formula  symmetry  method  remark  E_f [eV/atom]
monoclinic HfWTi2Si4  Pm, monoclinic  WC  doubtful: it includes the strain energy of another functional's geometry  -0.61